Simulation summary

compound	symmetry	system	method	remark	result
FeO<sub>6</sub>Sr<sub>3</sub>Y	R-3c	at 300 kelvin	r2SCAN+U	-	lattice thermal conductivity (a) 4.2 W/(m K); lattice thermal conductivity (b) 4.2 W/(m K); lattice thermal conductivity (c) 7.7 W/(m K)
B<sub>3</sub>Ba<sub>3</sub>InO<sub>9</sub>	R-3	at 600 kelvin	r2SCAN	-	lattice thermal conductivity 1.5 W/(m K); isotopically pure lattice thermal conductivity 1.5 W/(m K); lattice thermal conductivity in 100 nm grains 1.3 W/(m K); lattice thermal diffusivity 0.56 mm²/s; isochoric heat capacity 2.61 MJ/(m³ K); heat capacity weighted anharmonic linewidth percent of frequency 6.0
Sr3ZnCoO6	C2/c	at 300 K	r2SCAN+U	-	lattice thermal conductivity (a) 4.2 W/(m K); lattice thermal conductivity (b) 3.4 W/(m K); lattice thermal conductivity (c) 3.8 W/(m K)
CsF<sub>3</sub>Ni	R-3m	at 300 kelvin	r2SCAN+U	-	lattice thermal conductivity 2.1 W/(m K); isotopically pure lattice thermal conductivity 2.1 W/(m K); lattice thermal conductivity in 100 nm grains 1.7 W/(m K); lattice thermal diffusivity 0.93 mm²/s; isochoric heat capacity 2.28 MJ/(m³ K); heat capacity weighted anharmonic linewidth percent of frequency 2.9
alpha-La<sub>2</sub>O<sub>6</sub>W	-	at 300 kelvin	r2SCAN	-	lattice thermal conductivity 1.5 W/(m K); isotopically pure lattice thermal conductivity 1.5 W/(m K); lattice thermal conductivity in 100 nm grains 1.2 W/(m K); lattice thermal diffusivity 0.69 mm²/s; isochoric heat capacity 2.17 MJ/(m³ K); heat capacity weighted anharmonic linewidth percent of frequency 3.8
BTi	Pnma	at 600 kelvin	r2SCAN	metallic, and in good metals electrons carry most of the heat; by r2SCAN, their part is 46 W/(m K) at 300 K; the lattice part leaves out scattering by electrons, so may be too high	lattice thermal conductivity (a) 32 W/(m K); lattice thermal conductivity (b) 37 W/(m K); lattice thermal conductivity (c) 27 W/(m K)
Ga<sub>2</sub>MgSe<sub>4</sub>	R-3m	at 300 kelvin	r2SCAN+rVV10	-	lattice thermal conductivity 8.7 W/(m K); isotopically pure lattice thermal conductivity 9.0 W/(m K); lattice thermal conductivity in 100 nm grains 5.3 W/(m K); lattice thermal diffusivity 5.4 mm²/s; isochoric heat capacity 1.62 MJ/(m³ K); heat capacity weighted anharmonic linewidth percent of frequency 1.2
AuGeSc	F-43m	at 300 kelvin	r2SCAN	-	lattice thermal conductivity 14 W/(m K); isotopically pure lattice thermal conductivity 14 W/(m K); lattice thermal conductivity in 100 nm grains 5.3 W/(m K); lattice thermal diffusivity 7.4 mm²/s; isochoric heat capacity 1.94 MJ/(m³ K); heat capacity weighted anharmonic linewidth percent of frequency 0.94
La<sub>3</sub>NOSe<sub>2</sub>	C2/m	at 600 kelvin	r2SCAN	-	lattice thermal conductivity (a) 1.2 W/(m K); lattice thermal conductivity (b) 1.9 W/(m K); lattice thermal conductivity (c) 0.91 W/(m K)
Mg4ZnO5	C2/m	at 600 K	r2SCAN	-	lattice thermal conductivity (a) 7.5 W/(m K); lattice thermal conductivity (b) 9.9 W/(m K); lattice thermal conductivity (c) 6.8 W/(m K)
GeIn<sub>2</sub>MgN<sub>4</sub>	I-42m	at 300 kelvin	r2SCAN	-	lattice thermal conductivity 62 W/(m K); isotopically pure lattice thermal conductivity 65 W/(m K); lattice thermal conductivity in 100 nm grains 19 W/(m K); lattice thermal diffusivity 28 mm²/s; isochoric heat capacity 2.24 MJ/(m³ K); heat capacity weighted anharmonic linewidth percent of frequency 0.39
EuClF	P4/nmm	at 600 K	r2SCAN	-	lattice thermal conductivity (a) 1.7 W/(m K); lattice thermal conductivity (b) 1.7 W/(m K); lattice thermal conductivity (c) 0.99 W/(m K)
PtP2O6F2	P-3	at 600 K	r2SCAN+rVV10	-	lattice thermal conductivity (a) 4.6 W/(m K); lattice thermal conductivity (b) 4.6 W/(m K)
B<sub>2</sub>MgO<sub>4</sub>	C2/c	at 300 kelvin	r2SCAN	-	lattice thermal conductivity (a) 16 W/(m K); lattice thermal conductivity (b) 20 W/(m K); lattice thermal conductivity (c) 30 W/(m K)
DyNaS<sub>2</sub>	R-3m	at 600 kelvin	r2SCAN	-	lattice thermal conductivity 2.0 W/(m K); isotopically pure lattice thermal conductivity 2.0 W/(m K); lattice thermal conductivity in 100 nm grains 1.6 W/(m K); lattice thermal diffusivity 1.1 mm²/s; isochoric heat capacity 1.80 MJ/(m³ K); heat capacity weighted anharmonic linewidth percent of frequency 5.2
tetragonal CuCoAlO4	P4122	at 300 kelvin	r2SCAN+U	-	lattice thermal conductivity 29 W/(m K); isotopically pure lattice thermal conductivity 29 W/(m K); lattice thermal conductivity in 100 nm grains 12 W/(m K); lattice thermal diffusivity 9.4 mm²/s; isochoric heat capacity 3.08 MJ/(m³ K); heat capacity weighted anharmonic linewidth percent of frequency 0.71